First-principles data

## the hcp Ru(0001) / 7.2 F atoms per nm² / CsCl-type RuAl(110) junction, listed from the bottom up, matched at 15:8 surface cells, strained by up to 2%, close-packed rows parallel
PBEsol + Landauer transport results
remark: the same calculation in r2SCAN missed its lab check on sharp joins of pure metals; an idealized interface; its magnetic state is unsure; a lower structure may exist
specific resistance of one spin channel alone (spin up): 3.76 fΩ m²
specific resistance of one spin channel alone (spin down): 3.76 fΩ m²

## amorphous In-Ga-Zn-O (In:Ga:Zn = 10:1:1), O atom (neighbours Ga at 1.87 Å (which has 4 O), In at 2.11 Å (5 O), In at 2.22 Å (5 O)), defect-free quenched configuration #1, spectral broadening 1 eV, measured ZnO peak used as the energy calibration standard
r2SCAN with a full core hole results
remark: such values missed their lab check; a learned potential made the glass
onset of the O K-edge absorption (where the cross-section reaches 0.25 Mb): 531.61 eV
centroid of the O K-edge absorption (over 528 to 548 eV): 538.14 eV
peak energy of the O K-edge absorption (1st of 2 peaks): 532.9 eV
peak energy of the O K-edge absorption (2nd of 2 peaks): 540.1 eV

## the gas-phase dissociation ReO2Me → Re(O)Me + O
PBE0-D3(BJ)//ωB97X-D3(BJ) results
remark: not checked against measurements
bond dissociation energy at 0 K: 6.72 eV

## reaction between adsorbed NH3 and one chlorine adatom giving surface-bound NH2 and HCl on the Si-terminated (011) face of MnP-structured RhSi (axes chosen so that b < a < c)
rev-vdW-DF2 results
N-H distance in the transition state (breaking bond): 2.62 Å
H-Cl distance in the transition state (forming bond): 1.31 Å
magnitude of the transition state's imaginary frequency (rigid slab): 234 cm-1
net Bader charge on the adsorbate in the transition state: -0.76 e
zero-point correction to the forward barrier: -0.19 eV

## gas-phase dissociation Sn(allyl)2⁺ (rearranged) → Sn(allyl) + allyl⁺
ωB97M-V//ωB97X-D3(BJ) results
remark: not checked against measurements
dissociation energy at 0 K: 2.66 eV

## dissociative electron attachment to gas-phase SnHCl yielding Cl⁻ and SnH
ωB97M-V//ωB97X-D3(BJ) results
remark: not checked against measurements
thermochemical threshold energy at 0 K: 0.26 eV

## gas-phase dissociative electron attachment e⁻ + GeCl(OEt) → Ge(OEt)⁻ + Cl
B2GP-PLYP-D3(BJ)//ωB97X-D3(BJ) results
remark: not checked against measurements
thermochemical threshold energy at 0 K: 3.67 eV

## reaction CH3CHCHC* → CH2CHCHC* + H* on Si-terminated ZrSi2(021) (axes c < a < b)
r2SCAN+rVV10//rev-vdW-DF2 results
remark: not checked against measurements
reaction energy (each species adsorbed separately): -0.33 eV

## non-polar orthorhombic (Pbcn) Hf0.5Zr0.5O2 with W on 6.25% of the cation sites and compensating vacancies on 3.12% of the cation sites, stress-free, one quasi-random Zr15Hf14W2O64 cell
r²SCAN results
remark: not checked against measurements
calculated band gap (counting any defect levels): 3.24 eV

## beta-gallium oxide [C2/m], chlorine–beryllium complex (Cl_O–Be_Ga), charge 0, at a 4-fold site of Ga and a 3-fold site of O, Cs symmetry, local vibrational mode: the 2nd highest of 2
r²SCAN results
remark: its lab check passed, but had no case like this; may lie within the host's longitudinal optical band
harmonic wavenumber: 821 cm-1

## alpha-Al2O3 [R-3c], interstitial H next to interstitial O, charge +1, C1 symmetry, local vibrational mode: the highest of 4, mainly a stretch of O-H
r²SCAN results
share of the mode's kinetic energy (on the defect's H): 0.92
share of the mode's kinetic energy (on an O 1.05 Å from the defect's H): 0.07
angle of the motion from the c axis (for the defect's H): 41 degrees

## oxygen vacancy near the a-Al2O3/β-Ga2O3(-201) interface, z = 1.9 Å into a-Al2O3 (z = 0 at interface 2), bonding neighbors: 3 Al
HISS results
remark: one site in one model; shallow levels aren't counted; a lower structure may be missing
stable charge across the gap of β-Ga2O3: 2 e

## cubic Ir (iridium) [Fm-3m], freestanding (111) thin film (t = 1.11 nm), slab of 5 atomic layers, ordered N adlayer (7.8 atoms/nm²) on the top surface
PBEsol on rescaled r2SCAN geometries results
remark: not checked against measurements
adsorption energy per N atom (against ½ N2, negative if bound, without zero-point energy): 0.00 eV

## H3PO4-mediated Si–N bond cleavage in the Si(NHSiH3)(NH2)2-NH2 cluster model of SiN_x in water, plus 3 explicit H2O, etchant conc. 1 M, proceeding associatively
LC-ωPBE-D3(BJ)/SMD//B3LYP-D4 results
remark: this method missed its lab check; the change with temperature is unreliable; ωB97M-V's Si-N barriers are far below those from measured etch rates
log10 of the Eyring rate per bond in s⁻¹ (80 °C, 1 mol/L of etchant): 6.7
log10 of the Eyring rate per bond in s⁻¹ (160 °C, 1 mol/L of etchant): 8.2

## beta-Si3N4 (0001) surface bearing 6.0 NH2 and 6.0 NH per nm², etch step (*N)2SiF2 + H2(g) → (*N)SiHF2 + *NH (H2 breaking the Si-N back bond; once the site has reacted with 1 HF; the site also has a dative bond to *NH2), lateral cell area of 1.50 nm²
ωB97M-V//r2SCAN+rVV10 with a CCSD(T) cluster correction results
remark: r2SCAN+rVV10 missed its lab check on barriers; other bonds change too
reverse barrier: 1.92 eV

## silicon-I, tin–vacancy pair (V_Si–Sn_Si), charge 0, spin 1, about D3d symmetry, nucleus: Si with 3 Si at 2.35 to 2.40 Å and 1 Sn at 2.86 Å, with the most spin, mean of 6 alike
DD-PBE0 on HSE06 geometries results
remark: the ground state is unsure
net spin on the atom (in its Voronoi cell): 0.173 electrons